DFT results

hexagonal GeO₂ by GGA-PBE (remark: doubtful) -> energy relative to the Pbcn phase -39.35 meV per atom